Calculations on a (001)-oriented Mg11Zn4CrS16 surface in I4/mmm with r2SCAN yield a surface energy of 0.4 J/m².
Calculations on a (103)-oriented AgCu3I4 surface in I-42m with r2SCAN (remark: perhaps lowered by a distortion) yield a surface energy of 0.2 J/m².
Calculations on 9R-SiC with HSE06 yield a computed least direct gap of 4.45 eV, a density of 3.24 g/cm³ and an energy above competing phases of -52 meV/atom. In experiments on SiC (3C, F-43m), the smallest direct gap is 6.0 eV (298 K). In experiments on SiC (4-layer polytype, P63mc), the density is 3.2 g/cm³ (ceramic, sintered, mixed 4H/6H, powder with 1.69 wt% O).
Calculations on Zr2(CN2)N2 in P63/mmc with r2SCAN yield a density of 4.73 g/cm³, an energy above competing phases of -74 meV/atom and a cohesive energy of 6.73 eV/atom.
With r2SCAN, we obtain for Sm6Ge2RuS14 in P3 (remark: 4f moments left out) a magnetic moment of 0.0 μB per atom.
With r²SCAN+U, we obtain for Pb2Y2Bi4O11 in P1 a density of 7.90 g/cm³ and an energy above competing phases of 61 meV/atom.
Calculations on a (001)-oriented anti-K2NiF4-type Sr4Sb2O surface with r2SCAN yield an ionization energy of 3.5 eV.
Calculations on ZnAl2P2S in Pmn21 with HSE06 yield a density-of-states mass of the holes in HSE06 of 1.14 mₑ, a complexity factor of the holes in HSE06 of 3.6, a hole mass in HSE06, in the lightest direction of 0.21 mₑ, a least vertical distance from the holes' band to the next, near its edge, in HSE06 of 0.12 eV, an assured complexity factor of the holes in HSE06 of 3.6 and an assured density-of-states mass of the holes in HSE06 of 1.14 mₑ.
Calculations on CaLu14W8TcO48 in P1 with r2SCAN yield a largest atomic moment of 1.65 μB, a magnetisation of 0.00 T and a lead of parallel spins over the best other order of -1 meV per magnetic atom.
Calculations on MgPt2Si in P63/mmc with r2SCAN yield a formation energy of -0.8 eV per atom.
Calculations on ordered CaHf0.5Ti0.5O3 in R3 with DD-r²SCANH with spin-orbit coupling yield a computed band gap of 6.7 eV.
Calculations on Cu2MgGeSe4 in Pmn21 with r2SCAN yield a shear modulus of 25 GPa and a Young's modulus of 65 GPa.